MgCdSeS (Pc, no. 7) by PBEsol+D3(BJ) (remark: doubtful: it includes the strain energy of another functional's geometry) => heat of formation -0.87 eV/atom
Cd4Hg2STe5 (P3m1, no. 156) by r2SCAN+D3(BJ)-ATM => heat of formation -0.42 eV/atom
In4GaAs5 (Imm2, no. 44) by rev-vdW-DF2 (remark: doubtful: it includes the strain energy of another functional's geometry) => heat of formation -0.20 eV/atom
In2GaBBi2Sb2 (Pmm2) by PET-OMAD-S (machine-learned potential) => heat of formation 0.23 eV/atom
CsCl-type AuMg by RPA@r2SCAN (remark: doubtful: it includes the strain energy of another functional's geometry) => heat of formation -0.57 eV/atom
YGaCO (P63mc) by hybrid DFT (HSE06) => heat of formation -1.45 eV/atom
Zn5S4Se (R3m, no. 160) by PBEsol+D3 => heat of formation -0.79 eV/atom
LaIn2NC2 (P-3m1, no. 164) by DFT-PBEsol => heat of formation 0.69 eV/atom
Ge2AlTaO6 (Pmm2) by MACE-MPA-0 (machine-learned potential) => heat of formation -2.20 eV/atom
BaVO2H (P4/mmm, no. 123) by hybrid DFT (HSE06) => heat of formation -2.20 eV/atom
Ir2Si3 (P63/mmc) by hybrid DFT (HSE06) => heat of formation -0.65 eV/atom
Ti2GaB6 (R-3m, no. 166) by SCAN (remark: doubtful: it includes the strain energy of another functional's geometry) => heat of formation -0.50 eV/atom
Ba3Bi2 (P-3m1, no. 164) by DFT (r2SCAN) => heat of formation -1.16 eV/atom
NbTa2C2 (R-3m) by r2SCAN+SOC => heat of formation -0.74 eV/atom
Fr4SeS5 (Cm, no. 8) by PBEsol+SOC (remark: doubtful: it includes the strain energy of another functional's geometry) => heat of formation -0.79 eV/atom
pyrophanite (MnTiO3) (R-3) by SCAN (remark: doubtful: it includes the strain energy of another functional's geometry) => heat of formation -2.88 eV/atom; vs measured: formation enthalpy = -1358.5 kJ/mol, or -2.8161 eV/atom (298 K)
NbMoPt6Zn4 (I4/mmm, no. 139) by DFT (LDA) => heat of formation -0.56 eV/atom
In2AlGaS4 (Cm, no. 8) by PET-MAD-S 1.6 (machine-learned potential) => heat of formation -0.81 eV/atom
Sr3CaS4 (Cmmm) by hybrid DFT (HSE06) => heat of formation -2.29 eV/atom
TaSnSSe3 (P3m1, no. 156) by DFT (LDA) (remark: doubtful: it includes the strain energy of another functional's geometry) => heat of formation -0.48 eV/atom
GeSi6C7 (I-4m2, no. 119) by DFT-PBEsol => heat of formation -0.18 eV/atom
Na5CuO4 (C2/m) by DFT (r2SCAN) => heat of formation -1.26 eV/atom
Al4Se3SCl4 (P1, no. 1) by rVV10 => heat of formation -1.30 eV/atom
PdCuSi2 (P4/mmm) by SCAN+rVV10 (remark: doubtful: it includes the strain energy of another functional's geometry) => heat of formation 0.00 eV/atom
Y2SiTe (P4/mmm, no. 123) by TM => heat of formation -1.10 eV/atom
Ga4AlN5 (R3m, no. 160) by DFT-PBEsol => heat of formation -0.75 eV/atom
Ca3YLu2Ir6 (Cmmm, no. 65) by DFT (LDA) (remark: doubtful: it includes the strain energy of another functional's geometry) => heat of formation -0.53 eV/atom
Zr2TaSiC4 (P3m1, no. 156) by SCAN (remark: doubtful: it includes the strain energy of another functional's geometry) => heat of formation -0.15 eV/atom
GeSi4C (Imm2, no. 44) by DFT-PBEsol => heat of formation 0.29 eV/atom
CoPt2Ni (P4/mmm, no. 123) by DFT-PBEsol => heat of formation -0.07 eV/atom
Ca5Mg (P-6m2, no. 187) by optB86b-vdW (remark: doubtful: it includes the strain energy of another functional's geometry) => heat of formation 0.03 eV/atom
Hf2NbGa (P4/mmm) by MS-B86bl => heat of formation -0.28 eV/atom